First-principles data

At the PET-OMAD-S (machine-learned potential) level, In2GaN2As (P3m1) (-2% uniaxial strain along [0001]) shows an atomic volume of 17 Å3/atom.
According to GGA-PBE, WTiO₅ (Pmn2₁) has an atomic volume of 13 Å3/atom.